At the LDA level, the (100) surface of MgPtIn [I4mm] (5.2 Å film) shows an E_vac − EF of 4.35 eV.
At the LDA level, the (101) surface of Pt3Ag2 [I4/mmm] (8.3 Å film) (remark: doubtful: it includes the strain energy of another functional's geometry) shows a surface energy σ of 1.89 J/m2.